Ir (iridium) (Fm-3m), foreign W atom on the (111) crystal face, unreconstructed, with the B step (close-packed, with a triangular microfacet), on the vicinal (332) surface with terraces 12.5 Å wide, one W per 8.1 Å of step, with W as an adatom on the terrace, in an hcp hollow by DFT-PBEsol (remark: converged only to about 0.04 eV) -> ΔΦ relative to the clean surface -0.87 eV